Computed values

1. amorphous SiO₂ with a surface OH density of 4.1 nm⁻², reaction (O)2SiH(NMe2)* + H2O → (O)2SiH(OH)* + HNMe2 (co-reactant's ligand exchange; following O-H* + SiH(NMe2)3 → O-SiH(NMe2)2* + HNMe2 and then O-H* + O-SiH(NMe2)2* → (O)2SiH(NMe2)* + HNMe2; the grafted Si is bonded to two O of the surface), slab area 1.45 nm² per cell: HSE06-D3(BJ)//r²SCAN+rVV10 with a CCSD(T) cluster correction (remark: not checked against measurements; one patch of a glass that a learned potential made) adsorption energy E_ads of the reactant (negative = exothermic) -0.51 eV, ΔE from infinitely separated reactants to infinitely separated products -0.31 eV, ΔE (separated reactants → adsorbed products, before desorption) -0.96 eV, volatile by-product desorption energy 0.65 eV